Simulation summary

[r2SCAN+rVV10] Mn3Fe [Pmmm, #47], (013) surface: E_surf = 2.23 J/m²
[DFT-r2SCAN] Mg7Tl2 [P-31m], (2-1-11) surface: E_surf = 0.48 J/m²
[DFT-r2SCAN] Zr5Ni4Al [P4/m, #83], (210) surface, non-spin-polarized: E_surf = 2.05 J/m²
[r2SCAN+rVV10] SrPdSnSb [Cmcm], (001) surface: E_surf = 0.77 J/m²
[DFT-r2SCAN] Hf3Si2 [P4/mbm], (301) surface: E_surf = 2.32 J/m²
[r2SCAN+rVV10] LaMoO4 [C2/c, #15], (021) surface: E_surf = 1.03 J/m²
[DFT-r2SCAN] SrCa2UN4 [Fmm2, #42], (001) surface (remark: may be polar): E_surf = 1.27 J/m²
[DFT-r2SCAN] SbO2F [Cc, #9], (110) surface: E_surf = 0.87 J/m²